Crystal & Case & Method & Remark & Log10 of the rate constant of the reaction from the adsorbed state in s⁻¹ (250 °C) \\
\hline
α-cristobalite SiO2(101) with 4.9 NH2 per nm² & reaction aniline → NHPh* + H* (by N-H scission, opening one of the surface's Si-O bonds), 1.63 nm² cell, gas at 10 Pa & transition-state theory on optB88-vdW//r2SCAN+rVV10 & r2SCAN+rVV10 missed its lab check on sticking probabilities; the slab has a lower form; the surface is metastable, as it has a lower form; with estimated vibrations & -8.5 \\